PBEsol gives rhombohedral Cd<sub>3</sub>Se<sub>4</sub>Zn (R3m) an average electron effective mass of 0.06 m_e.
HSE06 gives hexagonal AgC<sub>2</sub>Li (P-6m2) (-1.5% biaxial strain in the (0001) plane) an average electron effective mass of 0.34 m_e.